Simulation summary

compound, system, method, remark, log10 of the forward rate constant in site⁻¹ s⁻¹ at 200 °C and unit coverages, log10 of the forward rate constant in site⁻¹ s⁻¹ at 300 °C and unit coverages, log10 of the forward rate constant in site⁻¹ s⁻¹ at 400 °C and unit coverages, log10 of the backward rate constant in site⁻¹ s⁻¹ at 300 °C and unit coverages
reaction Ru(hfac)2(CO)2* + O* → Ru(CF3C(O)CC(CF3)O)(hfac)(CO)2* + OH* on Ru(0001), hfac: hexafluoroacetylacetonate, harmonic transition-state theory on RPBE//rev-vdW-DF2, -, -2.3, 0.5, 2.6, -1.8
elementary step MoO2Br2* + Al* → MoO2Br* + AlBr* on Mo(111), -, harmonic transition-state theory on r2SCAN+rVV10//rev-vdW-DF2, the same calculation in rev-vdW-DF2 missed its lab check on barriers, 3.4, 5.1, 6.3, 4.3